Calculated properties

crystal, case, functional, remark, result
the reaction Ru(PhEt)(chd)* → Ru(cyclo[C(CHCH3)CHCHCHCHCH])(chd)* + H* on Ru(0001) precovered with 3.8 NH per nm², "1.59 nm² cell, PhEt: ethylbenzene, chd: 1,3-cyclohexadiene", harmonic transition-state theory on RPBE//rev-vdW-DF2, "may be too fast, as any rise to the separated fragments isn't counted; the reactant is unbound in this method, so this means little", log10 of the rate constant of the forward reaction in s⁻¹ at 200 °C 7.4; log10 of the rate constant of the forward reaction in s⁻¹ at 300 °C 8.4; log10 of the rate constant of the forward reaction in s⁻¹ at 400 °C 9.0
breakdown of CH3C(CH2)O already adsorbed on molybdenum (110) into CH3CO* and CH2*, -, harmonic transition-state theory on rev-vdW-DF2, this method missed its lab check on barriers, log10 of the rate constant of the forward reaction in s⁻¹ at 200 °C 6.4; log10 of the rate constant of the forward reaction in s⁻¹ at 300 °C 7.6; log10 of the rate constant of the forward reaction in s⁻¹ at 400 °C 8.4; log10 of the reverse reaction rate per site in s⁻¹ at unit coverages and 300 °C 3.5